DFT results

gas-phase reaction Al(N(CH3)2)2(CH3) → Al(N(CH3)2)(CH3N)(CH3) + CH3 | a collision-limit estimate on ωB97M(2)//PBE0-D3(BJ) with Lindemann falloff (remark: not checked against measurements) | log10 of an upper bound on the rate constant in s⁻¹ at 300 °C, in 100 Pa of N2 -13.7
gas-phase reaction SiF3I → SiF3 + I | a collision-limit estimate on ωB97M-V//PBE0-D3(BJ) with Lindemann falloff (remark: not checked against measurements) | log10 of an upper bound on the rate constant in s⁻¹ at 300 °C, in 100 Pa of N2 -14.4
gas-phase reaction Al(CH3O)I2 → AlI2 + CH3O | a collision-limit estimate on ωB97M(2)//PBE0-D3(BJ) with Lindemann falloff (remark: not checked against measurements) | log10 of an upper bound on the rate constant in s⁻¹ at 300 °C, in 100 Pa of N2 -23.2
the gas-phase reaction WOI4 → WI4 + O | a collision-limit estimate on ωB97M(2)//PBE0-D3(BJ) with Lindemann falloff (remark: not checked against measurements) | log10 of an upper bound on the rate constant in s⁻¹ at 300 °C, in 100 Pa of N2 -34.2